formula; symmetry; system; functional; remark; calculated band gap [eV]
tetragonal HfGeO₄(100) slab; I4₁/amd, No. 141; 10.0 Å film; HSE12s; -; 5.47
Fe₃Ga; -; film, in (10-10) orientation,, about 13 Å thick, with Ti for the outermost Fe; BEEF-vdW; doubtful; 0.00
hexagonal TaMoN₂; P-6m2, No. 187; -; HSE06; -; 0.00
Nb4C2SiGe; P-6m2; (11-20) surface, 8.0 Å film; HISS; -; 0.00
Ba3Ca; P4/mmm; (110) surface, 10.1 Å film; HSE06; -; 0.00
CsTlZn2Sb2; P-3m1; -; HISS; -; 0.88
tetragonal WSi(001) slab; P4/nmm, No. 129; 11.2 Å film; HISS; -; 0.00
tetragonal Sr₂PtCd₃Al₄; P-4m2, No. 115; -; HSE06; -; 0.00
tetragonal InGaSe₂; P4/mmm, No. 123; -; GAM; -; 0.00
Ti2Pd3; Cmcm; (110) surface, 4.4 Å film; HSE06; -; 0.00
hexagonal Ru₄Rh₃Ni; P-6m2, No. 187; -; r2SCAN; -; 0.00
Ag2ZnSiO4; I-4; (100) surface, 4.9 Å film; LDA; -; 1.66